Zn5Ni6La3 in Immm; r²SCAN; net magnetic moment μ: 0.00 Bohr magnetons per atom
Ga2Be4Th5Ge2Si3 in P3m1; r²SCAN; heat of formation: -0.63 eV per atom